{"formula": "ZrTiN", "sg": "Pmmn", "case": "P_N defect, on 1 of 8 sublattice sites", "xc": "r²SCAN+SOC", "density of states within about 0.4 eV of the Fermi level [states/eV per atom]": 0.635}